Computed values

formula, symmetry, method, net magnetic moment [μB per atom]
Fe4Rh5In, P4/mmm, r²SCAN, 0.00